Computed values

According to PET-OMat-S (machine-learned potential), Co5Si3 (Cmmm, orthorhombic) has a volume of 10.6 Å³ per atom.